With HSE06 hybrid DFT, we obtain for a pair made of Al-site Hf and Al-site Zr (Hf$_\text{Al}$–Zr$_\text{Al}$) in alpha-Al$_{2}$O$_{3}$ (R-3c) (in its lowest form at each charge) (remark: not checked against measurements) a defect relaxation volume for q = 0 of 22.5 Å^3, a slope of the defect formation energy versus biaxial strain in the (001) plane (tensile positive) for charge state 0 of -707 meV/% and a dE_f/dε (uniaxial stress ∥ [100], tensile ε > 0, q = 0) of -248 meV/%.
With DFT (PBEsol), we obtain for interstitial Ru in wurtzite BeO (P63mc) (in the lowest form on its migration path) (remark: a rival form or path lies close; not checked against measurements) a trace of the relaxation volume tensor for q = +1, E$_{F}$ at the VBM of 22.1 Å^3 and a trace of the relaxation volume tensor for q = +1, E$_{F}$ at the CBM of 29.8 Å^3.
Calculations on a pair made of In-site Ga and an O interstitial (Ga$_\text{In}$–O$_\text{i}$) in bixbyite In$_{2}$O$_{3}$ (Ia-3) (in its lowest form at each charge) with r2SCAN meta-GGA (remark: not checked against measurements) yield a defect relaxation volume for q = 0 of -0.6 Å^3, a lower bound over defect orientations of the formation energy change per unit tensile biaxial strain in the (001) plane, defect charge 0 of -15 meV/%, a max. slope of formation energy vs. (001) biaxial tensile strain across orientational variants of the defect, charge 0 of 36 meV/%, a minimum ∂E$_{form}$/∂ε over orientations, uniaxial tension along [110] with lateral relaxation, charge state 0 of -40 meV/% and a highest slope of formation energy vs. tensile strain among defect orientations, uniaxial stress along [110], charge 0 of 30 meV/%.
Calculations on a pair made of O-site S and H at an interstitial site (S$_\text{O}$–H$_\text{i}$) in quartz (SiO$_{2}$) (P3$_{2}$21) (in its lowest form at each charge) with HSE06 hybrid DFT (remark: not checked against measurements) yield a trace of the relaxation volume tensor for q = -1, E$_{F}$ at the VBM of 34.9 Å^3, a trace of the relaxation volume tensor for q = -1, E$_{F}$ at the CBM of 18.1 Å^3, a strain derivative of the defect formation energy, dE_f/dε, for biaxial tension in the (001) plane, q = -1, E$_{F}$ at the VBM of -132 meV/%, a rate of change of the formation energy with uniaxial-stress tensile strain along [100], q = -1, Fermi energy at the valence band edge, lowest value over orientations of -81 meV/% and a maximum strain derivative of the defect formation energy over orientations, uniaxial tension along [100], charge state -1, Fermi level at the VBM of -38 meV/%.
With r2SCAN meta-GGA, we obtain for Sc on Si's site next to a vacancy of C in 4H-SiC (P63mc) (in its lowest form at each charge) (remark: the spin is unsure; not checked against measurements) a trace of the relaxation volume tensor for q = -1, E$_{F}$ at the VBM of 4.9 Å^3, a trace of the relaxation volume tensor for q = -1, E$_{F}$ at the CBM of 4.5 Å^3, a strain derivative of the defect formation energy, dE_f/dε, for biaxial tension in the (001) plane, q = -1, E$_{F}$ at the VBM of 13 meV/%, a rate of change of the formation energy with uniaxial-stress tensile strain along [100], q = -1, Fermi energy at the valence band edge, lowest value over orientations of -37 meV/% and a maximum strain derivative of the defect formation energy over orientations, uniaxial tension along [100], charge state -1, Fermi level at the VBM of 90 meV/%.
Calculations on a pair made of Hf-site In and O-site S (In$_\text{Hf}$–S$_\text{O}$) in m-HfO$_{2}$ (in its lowest form at each charge) with DD-r2SCAN (remark: not checked against measurements) yield a trace of the relaxation volume tensor for q = +1, E$_{F}$ at the VBM of 9.0 Å^3, a trace of the relaxation volume tensor for q = +1, E$_{F}$ at the CBM of 10.2 Å^3, a strain derivative of the defect formation energy, dE_f/dε, for biaxial tension in the (001) plane, q = +1, E$_{F}$ at the VBM of -229 meV/% and a strain derivative of the defect formation energy under uniaxial tension along [100], charge state +1, Fermi level at the VBM of -54 meV/%.
Calculations on a pair made of a substitutional As atom and a substitutional As atom (As$_\text{Ge}$–As$_\text{Ge}$) in Ge (in its lowest form at each charge) with DD-r2SCAN (remark: the pair may not be bound) yield a trace of the relaxation volume tensor for q = +1, E$_{F}$ at the VBM of 8.1 Å^3, a trace of the relaxation volume tensor for q = +1, E$_{F}$ at the CBM of 15.9 Å^3, a strain derivative of the defect formation energy, dE_f/dε, for biaxial tension in the (001) plane, q = +1, E$_{F}$ at the VBM of -49 meV/%, a rate of change of the formation energy with uniaxial-stress tensile strain along [110], q = +1, Fermi energy at the valence band edge, lowest value over orientations of -54 meV/% and a maximum strain derivative of the defect formation energy over orientations, uniaxial tension along [110], charge state +1, Fermi level at the VBM of 6 meV/%.
Calculations on Mg-site Ni (Ni$_\text{Mg}$) in Mg1 O1 (in its lowest form at each charge) with DD-r2SCAN (remark: not checked against measurements) yield a trace of the relaxation volume tensor for q = +1, E$_{F}$ at the VBM of -1.9 Å^3 and a trace of the relaxation volume tensor for q = +1, E$_{F}$ at the CBM of 8.5 Å^3.
With r2SCAN meta-GGA, we obtain for interstitial Zr in cubic Sc2O3 (Ia-3) (in the lowest form on its migration path) (remark: not checked against measurements) a trace of the relaxation volume tensor for q = +4, E$_{F}$ at the VBM of 16.8 Å^3 and a trace of the relaxation volume tensor for q = +4, E$_{F}$ at the CBM of 22.1 Å^3.
Calculations on a pair made of Ga-site Zr and H at an interstitial site (Zr$_\text{Ga}$–H$_\text{i}$) in β-Ga$_{2}$O$_{3}$ (C2/m) (in its lowest form at each charge) with HSE06 hybrid DFT (remark: the pair may not be bound; not checked against measurements) yield a trace of the relaxation volume tensor for q = +2, E$_{F}$ at the VBM of 11.6 Å^3, a trace of the relaxation volume tensor for q = +2, E$_{F}$ at the CBM of 26.4 Å^3, a strain derivative of the defect formation energy, dE_f/dε, for biaxial tension in the (001) plane, q = +2, E$_{F}$ at the VBM of -181 meV/% and a strain derivative of the defect formation energy under uniaxial tension along [100], charge state +2, Fermi level at the VBM of -36 meV/%.
Calculations on Al on Si's site next to Si on N's site in beta-Si3N4 (P63/m) (in its lowest form at each charge) with HSE06 hybrid DFT (remark: not checked against measurements) yield a trace of the relaxation volume tensor for q = +2, E$_{F}$ at the VBM of 9.5 Å^3, a trace of the relaxation volume tensor for q = +2, E$_{F}$ at the CBM of 13.9 Å^3, a strain derivative of the defect formation energy, dE_f/dε, for biaxial tension in the (001) plane, q = +2, E$_{F}$ at the VBM of -371 meV/%, a rate of change of the formation energy with uniaxial-stress tensile strain along [100], q = +2, Fermi energy at the valence band edge, lowest value over orientations of -253 meV/% and a maximum strain derivative of the defect formation energy over orientations, uniaxial tension along [100], charge state +2, Fermi level at the VBM of 88 meV/%.
With r2SCAN meta-GGA, we obtain for a pair made of Ga-site Mn and Be at an interstitial site (Mn$_\text{Ga}$–Be$_\text{i}$) in Ga1 N1 (in its lowest form at each charge) (remark: not checked against measurements) a trace of the relaxation volume tensor for q = +2, E$_{F}$ at the VBM of 8.9 Å^3, a trace of the relaxation volume tensor for q = +2, E$_{F}$ at the CBM of 20.4 Å^3, a strain derivative of the defect formation energy, dE_f/dε, for biaxial tension in the (001) plane, q = +2, E$_{F}$ at the VBM of -232 meV/%, a rate of change of the formation energy with uniaxial-stress tensile strain along [100], q = +2, Fermi energy at the valence band edge, lowest value over orientations of -80 meV/% and a maximum strain derivative of the defect formation energy over orientations, uniaxial tension along [100], charge state +2, Fermi level at the VBM of -78 meV/%.
Calculations on a pair made of Ge-site Ga and O-site N (Ga$_\text{Ge}$–N$_\text{O}$) in tetragonal GeO$_{2}$ (in its lowest form at each charge) with DD-r2SCAN (remark: depends on the cell's size; not checked against measurements) yield a trace of the relaxation volume tensor for q = +4, E$_{F}$ at the VBM of 16.7 Å^3, a trace of the relaxation volume tensor for q = +4, E$_{F}$ at the CBM of 50.1 Å^3, a strain derivative of the defect formation energy, dE_f/dε, for biaxial tension in the (001) plane, q = +4, E$_{F}$ at the VBM of -429 meV/%, a rate of change of the formation energy with uniaxial-stress tensile strain along [100], q = +4, Fermi energy at the valence band edge, lowest value over orientations of -184 meV/% and a maximum strain derivative of the defect formation energy over orientations, uniaxial tension along [100], charge state +4, Fermi level at the VBM of -40 meV/%.
With HSE06 hybrid DFT, we obtain for Ge on C's site next to N on C's site in C (Fd-3m) (in its lowest form at each charge) a trace of the relaxation volume tensor for q = -1, E$_{F}$ at the VBM of 12.8 Å^3, a trace of the relaxation volume tensor for q = -1, E$_{F}$ at the CBM of 11.9 Å^3, a minimum dE_f/dε over defect orientations for biaxial tensile strain in the (001) plane, q = -1, E$_{F}$ at the VBM of -778 meV/%, a largest (most positive) strain derivative of the formation energy among defect orientations, (001) biaxial tension, charge state -1, Fermi level at the valence band maximum of -425 meV/%, a rate of change of the formation energy with uniaxial-stress tensile strain along [110], q = -1, Fermi energy at the valence band edge, lowest value over orientations of -514 meV/% and a maximum strain derivative of the defect formation energy over orientations, uniaxial tension along [110], charge state -1, Fermi level at the VBM of -172 meV/%.
With DD-r2SCAN, we obtain for a pair made of Hf-site Ta and Zr-site Y (Ta$_\text{Hf}$–Y$_\text{Zr}$) in Hf1 O4 Zr1 (Pc) (an ordered alloy, in its lowest form at each charge) (remark: not checked against measurements) a trace of the relaxation volume tensor for q = -1, E$_{F}$ at the VBM of 5.4 Å^3 and a trace of the relaxation volume tensor for q = -1, E$_{F}$ at the CBM of 3.3 Å^3.
With r2SCAN meta-GGA, we obtain for Zn on Si's site next to interstitial F in diamond cubic Si (Fd-3m) (in its lowest form at each charge) a defect relaxation volume for q = 0 of 14.7 Å^3, a lower bound over defect orientations of the formation energy change per unit tensile biaxial strain in the (001) plane, defect charge 0 of -114 meV/%, a max. slope of formation energy vs. (001) biaxial tensile strain across orientational variants of the defect, charge 0 of -112 meV/%, a minimum ∂E$_{form}$/∂ε over orientations, uniaxial tension along [110] with lateral relaxation, charge state 0 of -108 meV/% and a highest slope of formation energy vs. tensile strain among defect orientations, uniaxial stress along [110], charge 0 of 3 meV/%.